monoclinic SnCdCu2SeS3 (space group Cm), Fe interstitial by the study of a defect (r2SCAN, against HSE06's band edges) => energy of formation of the defect with the Fermi energy at the gap centre, in the growth limit that favours it 2.07 eV, midgap interstitial formation energy E_form relative to the elemental phase 1.57 eV
wurtz-stannite SnCdLi2S4 by r2SCAN+rVV10 => calculated density 3.45 g cm⁻³, E_compound − E_competing phases -11 meV/atom, E_coh 3.54 eV/atom
Zr4Sn2CN (space group Pmma), (100) surface by r2SCAN => surface energy σ 1.85 J/m²
trigonal Co2CrTi3 (space group P-3m1), spin-unpolarized by r2SCAN+rVV10 => calculated density 6.72 g cm⁻³, E_coh 4.94 eV/atom, electronic density of states at the Fermi level N(EF) 0.37 per eV per atom